Simulation summary

Na3Mg2RhO6 (C2/m) was studied in DFT (r2SCAN), where its nearest-neighbour Rh–O distance equals 1.95 angstrom, its nearest-neighbour Mg–O distance equals 2.08 angstrom and its nearest-neighbour Na–O distance equals 2.32 angstrom.
RbCrSnTe3 (P21/m, monoclinic) was studied in r2SCAN + spin-orbit coupling, where its magnetocrystalline anisotropy K equals 0.20 MJ/m³, its magneto-crystalline anisotropy energy E_MCA equals 0.25 meV per magnetic atom and its spin part of the magnetisation equals 0.17 T.
EuCo2P2 (I4/mmm) was studied in DFT (r2SCAN), where its mean Bader basin volume V_Bader of Eu equals 18.2 Å3, its mean Bader basin volume V_Bader of Co equals 11.3 Å3 and its mean Bader basin volume V_Bader of P equals 18.1 Å3.
Within DFT (r2SCAN), ScMg3Pt12 (P4/mmm, tetragonal) is found to have a λ_dip (reflectance) of 610 nm and a reflectivity at the bottom of the spectral dip of 55 %.
CaRu2O6 (Pnma, orthorhombic) was studied in DFT (r2SCAN), where its conduction-band density-of-states effective mass equals 4.0 mₑ, its conduction band effective density of states N_c at 300 K equals 2e+20 cm^-3, its separation between the lowest conduction band and the next one of the same spin equals 0.00 eV, its hole effective mass equals 3.6 mₑ, its effective hole mass for density of states calculations equals 3.9 mₑ and its N_V (300 K) equals 2e+20 cm^-3.
Zr3Au2 (P4/mmm, tetragonal) was studied in DFT (r2SCAN), where its E_f equals -0.43 eV per atom.
CaY3Ir8 (R3m) was studied in DFT (r2SCAN), where its E_f equals -0.80 eV per atom.
NaCu2AsS4 (I-42m, tetragonal) was studied in r2SCAN shifted to the HSE06 gap, where its refractive index for 589 nm light polarised normal to the c axis equals 3.35 and its refractive index for 589 nm light polarised parallel to the c-axis equals 3.37.
Within DFT (r2SCAN), Pt5Zn (Cmmm, orthorhombic) is found to have a C11 of 323 GPa, a C12 of 203 GPa, a C13 of 219 GPa, a C22 of 323 GPa, a C23 of 212 GPa and a C33 of 315 GPa.
Within DFT (r2SCAN), Mg2Ag7Sn2 (C2/m) is found to have an unscreened free-carrier plasma energy ħω_p of 5.63 eV, a minimum unscreened ħω_p over polarizations of 4.65 eV, a lowest plasmon energy of 8.88 eV, a −Re(ε)/Im(ε) at a wavelength of 633 nm of 0.63, a percentage of solar radiation absorbed by an opaque slab of 29 % and a T_vis of a 10 nm film of 23 %.
LaPd4In2Sn (R-3m, rhombohedral) was studied in DFT (r2SCAN), where its V_zz(La) equals -2.66 ×10²¹ V/m², its asymmetry parameter η of the La EFG tensor equals 0.00, its magnitude of the La quadrupole coupling constant equals 13.3 MHz, its highest La NQR frequency equals 2.84 MHz, its V_zz(In) equals 10.1 ×10²¹ V/m² and its asymmetry parameter η of the In EFG tensor equals 0.00.
Within DFT (r2SCAN), epsilon-Fe2N (P-31m) is found to have a ρλ product along the least favorable axis of 19.9 ×10⁻¹⁶ Ω m² and a transport spin polarization of -23 %.
Within r2SCAN+U+rVV10, HgMnI3 (P-1, triclinic) is found to have a paramagnetic Curie temperature θ_p of -96 K.
YMoRu (Imma) was studied in DFT (r2SCAN), where its V_zz(Ru) equals -5.14 ×10²¹ V/m², its asymmetry parameter η of the Ru EFG tensor equals 0.25, its magnitude of the Ru quadrupole coupling constant equals 57.1 MHz and its highest Ru NQR frequency equals 16.9 MHz.
RbFe2F6 (Pnma) was studied in r2SCAN+U, where its conduction-band density-of-states effective mass equals 38 mₑ, its conduction band effective density of states N_c at 300 K equals 6e+21 cm^-3, its separation between the lowest conduction band and the next one of the same spin equals 0.00 eV, its effective hole mass for density of states calculations equals 32 mₑ, its N_V (300 K) equals 4.6e+21 cm^-3 and its separation of the two highest valence bands in the VBM spin channel equals 0.00 eV.
Within DFT (r2SCAN), Zr2ZnB2 (Cmmm, orthorhombic) is found to have an electronic DOS at the Fermi energy of 0.21 per eV per atom.
zinc thioaluminate (P-42m, tetragonal) was studied in DFT (r2SCAN), where its E_f equals -1.19 eV per atom.
CdTl2GePo4 (I-42m, tetragonal) was studied in r2SCAN+rVV10, where its G-modulus equals 12.1 GPa, its elastic modulus (E) equals 31.6 GPa, its transverse contraction ratio equals 0.30, its mass density equals 8.92 g/cm^3, its bulk modulus of elasticity equals 26.3 GPa and its A^U equals 0.54.
NHS2O4F2 (P21, monoclinic) was studied in r2SCAN+rVV10, where its E_f equals -1.20 eV per atom.
Sc5Rh4Au (P4/mmm, tetragonal) was studied in DFT (r2SCAN), where its mean Bader charge on scandium atoms equals 1.59 e, its mean Bader charge on rhodium atoms equals -1.62 e and its mean Bader charge on gold atoms equals -1.44 e.
Within r2SCAN+rVV10, the 237Np nuclear gamma resonance (NGR) spectrum of Tl2CaNpS4 (P2/m, monoclinic) is found to have a Np isomer shift relative to NpAl2 of -3 mm/s.
Within DFT (r2SCAN), copper monosulfide (F-43m, cubic) is found to have an interband part of Im ε(ω) at a photon energy of 0.5 eV of 26, an interband part of Im ε(ω) at a photon energy of 0.75 eV of 9.6, an interband part of Im ε(ω) at a photon energy of 1 eV of 3.5, an interband part of Im ε(ω) at a photon energy of 1.25 eV of 1.9, an interband part of Im ε(ω) at a photon energy of 1.5 eV of 0.99 and an interband part of Im ε(ω) at a photon energy of 2 eV of 0.54.
Within hybrid DFT (HSE06), Nb3CTe3 (P21/m) is found to have a calculated E_gap with SO coupling of 0.00 eV.
KBaCrS4 (P21/m) was studied in r2SCAN+rVV10, where its n(S 3p) per atom summed over filled states equals 4.8 and its centroid of the occupied S 3p PDOS (E_F = 0) equals -2.65 eV.
LaInSn6 (P4/mmm) was studied in DFT (r2SCAN), where its bulk modulus equals 54 GPa.
NiGa2Se4 (P-3m1) was studied in r2SCAN+rVV10, where its E_f equals -0.61 eV per atom.
Within DFT (r2SCAN), Zr2NiPt (P21/m, monoclinic) is found to have a volume-specific absorption cross-section σ_abs/V of a small sphere in H₂O (400–700 nm) of 14 μm²/μm³ and a volume-specific absorption cross-section σ_abs/V of a small sphere in H₂O (700–1350 nm) of 5.2 μm²/μm³.
Within DFT (r2SCAN), BaMgSn3 (I-4m2, tetragonal) is found to have a N(E_F) including spin-orbit coupling of 0.26 per eV per atom.
Te2O3F2 (P-1, triclinic) was studied in r2SCAN+rVV10 shifted to the HSE06 gap, where its direct absorption edge (α = 1 μm⁻¹) equals 4.82 eV, its calculated absorption edge offset above E_g equals 0.16 eV, its direct absorption edge (α = 10 μm⁻¹) equals 5.00 eV, its direct absorption coefficient at 589 nm equals 0.00 per μm and its ideal solar cell efficiency η (thickness L = 0.5 μm, direct absorption) equals 0.0 %.
Within DFT (r2SCAN), Fe5GaP (P4/mmm, tetragonal) is found to have a nearest-neighbour Fe–P distance of 2.31 angstrom and a nearest-neighbour Fe–Ga distance of 2.57 angstrom.
Gd5Ru19P12 (P-62m, hexagonal) was studied in DFT (r2SCAN), where its n(Gd 5d) per atom summed over filled states equals 2.2, its centroid of the occupied Gd 5d PDOS (E_F = 0) equals -2.88 eV, its n(Gd 4f) per atom summed over filled states equals 7.1, its centroid of the occupied Gd 4f PDOS (E_F = 0) equals -4.74 eV, its n(Ru 4d) per atom summed over filled states equals 7.4 and its centroid of the occupied Ru 4d PDOS (E_F = 0) equals -2.62 eV.
Within r2SCAN+rVV10, K2Bi2PaS6 (C2/m, monoclinic) is found to have a convex hull distance ΔE_hull of 36 meV per atom, an E_coh of 4.14 eV per atom, a mass density of 4.78 g/cm^3 and a SOC-corrected formation energy of -1.138 eV per atom.